DFT results

r²SCAN run on ordered Cd₀.₅Hg₀.₅S [#122], ε_biax = +1.5% in the (100) plane, all other strains zero finished: energy relative to the unstrained cell = 4.352 meV/atom, mean in-plane stress, positive in tension = 1.751 GPa
BEEF-vdW run on chalcopyrite ZnSiN₂, ε_biax = +2.4% in the (001) plane, all other strains zero finished: energy relative to the unstrained cell = 15.03 meV/atom, mean in-plane stress, positive in tension = 9.182 GPa
SOGGA run on AlB2N3 [I-4m2], +0.5% biaxial strain in the (001) plane finished: energy relative to the unstrained cell = 0.618 meV/atom, mean in-plane stress, positive in tension = 3.012 GPa
rev-vdW-DF2 run on t-Se, biaxial ε_∥ = +1.6%, (112̄0) plane finished: energy relative to the unstrained cell = 2.503 meV/atom, mean in-plane stress, positive in tension = 1.011 GPa
GGA-PBEsol run on chalcopyrite ZnSnAs2 [I-42d], -2.4% uniaxial strain along [001], other dimensions held finished: energy relative to the unstrained cell = 4.115 meV/atom, uniaxial stress, positive in tension = -2.239 GPa
EAM (force field) run on Cu, +1.8% shear deformation between [001] and [110] finished: energy relative to the unstrained cell = 1.047 meV/atom, shear stress = 1.549 GPa
r²SCAN run on ordered Cs₀.₅Rb₁.₅KAs [#156], [0001] axis strained uniaxially by -2% finished: energy relative to the unstrained cell = 1.299 meV/atom, uniaxial stress, positive in tension = -0.519 GPa
DFT-LDA run on Cd2Hg3STe4 [Cm], -2.4% uniaxial strain along [010], other dimensions held finished: energy relative to the unstrained cell = 4.318 meV/atom, uniaxial stress, positive in tension = -1.842 GPa